When YGaH6 [R-3m] (+2% biaxial strain in the (0001) plane) is calculated with HISS, the volume per atom is 9 Å^3/atom. We ran GGA-PBEsol on AuCu3Li4 [P4/mmm] and found that its ΔHf is -0.1 eV atom⁻¹. We ran r2SCAN+rVV10 on YNi2In4 [I4/mmm] and found that its DOS within ~0.2 eV of EF is 0.579 states/eV per atom. We ran MN12-SX on YZn₂Ge [P4/mmm] (+2.4% (001) biaxial strain, out-of-plane dimension fixed) and found that its theoretical band gap is 0.0 eV. When SrSnSO₆ [P312] is calculated with DSH, the theoretical band gap is 6.6 eV. Experiment gives unstrained MnAl (τ, P4/mmm) an ordered moment of 1.94 μB (for Mn). We ran LDA on MnAl [Pm3̄m] ((110) biaxial strain, ε = +1.6%) and found that its DOS within ~0.2 eV of EF is 1.080 states/eV per atom, its average band velocity magnitude at EF is 2.634 10⁵ m/s, its spin polarization ratio near the Fermi energy is -82.26 %, its largest local magnetic moment (spin contribution) is 1.777 μB, its strain energy Es is 5.868 meV per atom and its half-trace of the in-plane stress tensor (compression negative) is 4.696 GPa. When Pb₄S₂SeTe [P4mm] is calculated with AM05, the ΔHf is -0.5 eV atom⁻¹. We ran HSEsol on pyrite-type RuTe₂ and found that its theoretical minimum direct energy gap is 0.983 eV. When SnGe3Si6 [Imm2] (-1.5% biaxial strain in the (100) plane) is calculated with r2SCAN+rVV10, the volume per atom is 21 Å^3/atom. We ran LDA on BaSnO₃ [R3̄] (remark: doubtful: it includes the strain energy of another functional's geometry) and found that its ΔHf is -2.5 eV atom⁻¹. When HfZn₂Sb [I4̄m2] is calculated with PBEsol+SOC, the DOS within ~0.2 eV of EF is 0.335 states/eV per atom and the average band velocity magnitude at EF is 5.738 10⁵ m/s. When La₂In₂O₂Se₃S [Pmc2₁] is calculated with LDA, the theoretical band gap is 0.8 eV.